DFT results

* Rb3SbSe4 [No. 217]: DD-r2SCANH calculated Eg 3.46 eV
* Al2NP [P3m1]: PET-OMat-S (machine-learned potential) lowest optical phonon frequency at Γ (imaginary shown as negative) 150.2 cm⁻¹
* ZrNbSn [No. 139], +2% isotropic strain within the (110) plane: DFT (r2SCAN) lowest optical phonon frequency at Γ (imaginary shown as negative) 83.80 cm⁻¹
* NbO2F [Imma]: HISS mean atomic volume 14.9 Å^3/atom
* Sr6Bi3IBr2 [No. 12]: HISS harmonic mean of the directional hole effective masses 0.420 m_0, VRH shear modulus G 12.32 GPa, Young's modulus (Voigt–Reuss–Hill average) 31.21 GPa, maximum zone-centre phonon frequency ω_max of the modelled cell 136.4 cm⁻¹, enthalpy of mixing ΔH_mix from the R-3m end members Sr2BiI and Sr2BiBr 4.142 meV/atom, ν_VRH 0.267
* Cs2TeS2 [No. 36]: hybrid DFT (HSE06) mean atomic volume 38.0 Å^3/atom
* Y6WO12 [No. 148], -1.2% [0001] uniaxial strain: hybrid DFT (HSE06) calculated Eg 4.68 eV
* Co2AlSi [Fm-3m], +1.6% biaxial strain in the (110) plane: MACE-MPA-0 (machine-learned potential) (remark: without LO-TO splitting) maximum zone-center phonon frequency (no LO-TO splitting) 356 cm⁻¹
* AgZnGaS3 [No. 8]: optB88-vdW mean atomic volume 21.9 Å^3/atom
* V2NbCN2 [No. 44]: DFT-PBEsol E_f -0.84 eV per atom
* InSiO3 [No. 162]: DFT-PBEsol average electron effective mass 0.31 m_0
* Tl2PtBr2Cl4 [No. 139]: evGW0@r2SCAN calculated Eg 3.46 eV
* WC-type ZrTe, -1.5% [11-20] uniaxial strain: hybrid DFT (HSE06) (remark: without LO-TO splitting) maximum zone-center phonon frequency (no LO-TO splitting) 213 cm⁻¹
* Cs4H4TeS3 [No. 8]: DFT (r2SCAN) mean atomic volume 29.9 Å^3/atom
* ScBS3 [No. 12]: DFT-PBEsol harmonic mean of the directional hole effective masses 0.710 m_0, VRH shear modulus G 47.64 GPa, Young's modulus (Voigt–Reuss–Hill average) 120.3 GPa, ν_VRH 0.263, longitudinal sound speed in the polycrystalline material 6.844 km s⁻¹
* CdAl2SeTe3 [No. 1], +3% [010] uniaxial strain: PET-OMat-S (machine-learned potential) strain energy 2.394 meV/atom, uniaxial stress (tension positive) 0.820 GPa
* RhGa2In [No. 119]: DFT (LDA) mean density of states in a window of roughly ±0.2 eV centred on EF 0.613 states/eV per atom, mean carrier speed at the Fermi energy 4.595 10⁵ m/s
* Zn3In [No. 139]: DFT-PBEsol mean density of states in a window of roughly ±0.2 eV centred on EF 0.299 states/eV per atom
* TiCu4ZnAl2 [No. 123]: hybrid DFT (HSE06) mean density of states in a window of roughly ±0.2 eV centred on EF 0.318 states/eV per atom
* SrCaAuCu [No. 38]: DFT (r2SCAN) mean atomic volume 26.7 Å^3/atom
* ZrMoTiTe6 [No. 146]: HSE12s mean density of states in a window of roughly ±0.4 eV centred on EF 0.249 states/eV per atom, spin polarisation near the Fermi level 39.49 %, maximum site-projected spin moment 2.274 μB
* V4GaGeC2 [No. 187]: DFT-PBEsol lowest optical phonon frequency at Γ (imaginary shown as negative) 104.9 cm⁻¹
* MgHfPd2 [Fm-3m], +3% biaxial strain in the (111) plane: DFT (r2SCAN) mean atomic volume 17.6 Å^3/atom
* RbZn5 [No. 191]: PET-MAD-S 1.6 (machine-learned potential) VRH shear modulus G 16.41 GPa, Young's modulus (Voigt–Reuss–Hill average) 43.48 GPa, second-order elastic constant C11 51.69 GPa, second-order elastic constant C12 24.91 GPa, second-order elastic constant C13 42.59 GPa, second-order elastic constant C33 82.27 GPa